Computed values

oxygen vacancy near the a-HfO2/a-InGa3Zn2O8 interface, 5.0 Å from interface 1 in a-InGa3Zn2O8, coordinated by 2 Ga and 1 Zn | HSE06 (remark: one site in one model; one charge is only metastable; includes a wider rearrangement of the stack; a lower structure may be missing; this method missed its lab check) | Fermi level above the amorphous InGa3Zn2O8 VBM at which charge states +2 and +1 have equal formation energy: 4.59 eV | CTL (+2/+1) depth below the a-InGa3Zn2O8 CBM: -1.73 eV | Fermi level above the amorphous HfO2 VBM at which charge states +2 and +1 have equal formation energy: 4.18 eV | CTL (+2/+1) depth below the a-HfO2 CBM: 1.38 eV
oxygen vacancy near the a-Al2O3/a-InGa3Zn2O8 interface, 0.7 Å into the a-Al2O3 from interface 1 | r2SCAN (remark: one site in one model; one charge is only metastable; the same calculation in HSE06 missed its lab check) | Fermi level above the amorphous InGa3Zn2O8 VBM at which charge states +1 and 0 have equal formation energy: 2.55 eV